Zr2TiHfO8 in C222
functional: r²SCAN
lowest optical phonon at the zone centre (negative if imaginary): 96.07 cm⁻¹

NaAgAlF₆ in No. 5
functional: r²SCAN
lowest optical phonon at the zone centre (negative if imaginary): 54.65 cm⁻¹

TaNb₂Mo₃Al₂ in No. 5
functional: PBEsol
lowest optical phonon at the zone centre (negative if imaginary): 105.2 cm⁻¹
electron-phonon coupling constant λ: 0.838
electrons' mean free path at 300 K: 1.540 nm

ilmenite-type MnNiO₃, -3% equibiaxial strain in (0001)
functional: r²SCAN
lowest optical phonon at the zone centre (negative if imaginary): 202.4 cm⁻¹

SrPdAuSi₂ in No. 119, -1.2% [110] uniaxial strain
functional: PBEsol
lowest optical phonon at the zone centre (negative if imaginary): 64.22 cm⁻¹

LiNbO3-type ZnGeO3 in R3c
functional: r2SCAN+D3(BJ)-ATM
lowest optical phonon at the zone centre (negative if imaginary): 126.7 cm⁻¹
mean electronic relative permittivity: 4.271
long-wavelength refractive index (mean over directions): 2.067
birefringence (extraordinary less ordinary index): -0.026

TiCu₂Zn in No. 216
functional: PBEsol
lowest optical phonon at the zone centre (negative if imaginary): 168.8 cm⁻¹

Mg₂Pd₂Al in No. 71, uniaxially strained by +1.5% along [001], zero transverse strain
functional: PBEsol
lowest optical phonon at the zone centre (negative if imaginary): 85.99 cm⁻¹

Ti₃Te₂Se in No. 155
functional: PBEsol
lowest optical phonon at the zone centre (negative if imaginary): 126.5 cm⁻¹

ordered Cd₀.₂Zn₀.₈Te in No. 160
functional: PET-OMAD-S (machine-learned potential)
lowest optical phonon at the zone centre (negative if imaginary): 26.66 cm⁻¹

Hf₂PdAg in No. 225
functional: MACE-MPA-0 (machine-learned potential)
lowest optical phonon at the zone centre (negative if imaginary): -35.02 cm⁻¹

Zn₃Al in No. 12, +1% equibiaxial strain in (010)
functional: r²SCAN
lowest optical phonon at the zone centre (negative if imaginary): 80.85 cm⁻¹

Ba₂PbF₆ in No. 71, +1.6% equibiaxial strain in (010)
functional: SevenNet-l3i5+D3(BJ) (machine-learned potential)
lowest optical phonon at the zone centre (negative if imaginary): -45.37 cm⁻¹

Sc2ZrPt3 in Immm
functional: HSE06
lowest optical phonon at the zone centre (negative if imaginary): 67.18 cm⁻¹

Mg₃GeN in No. 221
functional: PET-MAD-S 1.6 (machine-learned potential)
lowest optical phonon at the zone centre (negative if imaginary): 156.9 cm⁻¹

ordered Hg₀.₇₅Zn₀.₂₅Se₀.₂₅Te₀.₇₅ in No. 8
functional: r²SCAN
lowest optical phonon at the zone centre (negative if imaginary): 15.58 cm⁻¹

Li₂TlGaTe₄ in No. 82
functional: r²SCAN
lowest optical phonon at the zone centre (negative if imaginary): 41.02 cm⁻¹
mean electronic relative permittivity: 7.736
long-wavelength refractive index (mean over directions): 2.781

MgZn₂F₆ in No. 162, 8 GPa
functional: PBEsol
lowest optical phonon at the zone centre (negative if imaginary): 60.58 cm⁻¹
mean electronic relative permittivity: 2.429
long-wavelength refractive index (mean over directions): 1.559

Ba2GeS4 in P21/m
functional: r²SCAN
lowest optical phonon at the zone centre (negative if imaginary): 49.36 cm⁻¹

ordered In₀.₂Ga₀.₈P₀.₄As₀.₆ in No. 160, (0001)-plane biaxial strain: +2.4%, cell clamped out of plane
functional: PBEsol
lowest optical phonon at the zone centre (negative if imaginary): 41.69 cm⁻¹

KNaPH in No. 156
functional: HSE06
lowest optical phonon at the zone centre (negative if imaginary): 75.66 cm⁻¹

GaB₃P₃Sb in No. 8
functional: HSE06
lowest optical phonon at the zone centre (negative if imaginary): 99.60 cm⁻¹

In₂Al₂NP₃ in No. 38, -3% equibiaxial strain in (001)
functional: MACE-MPA-0+D3(BJ) (machine-learned potential)
lowest optical phonon at the zone centre (negative if imaginary): 49.54 cm⁻¹

tetragonal calcium tungstate, +1.5% [001] uniaxial strain
functional: PBEsol
lowest optical phonon at the zone centre (negative if imaginary): 73.61 cm⁻¹